DFT-PBEsol run on hafnium zirconate (space group No. 7) finished: electron effective mass = 1.41 m0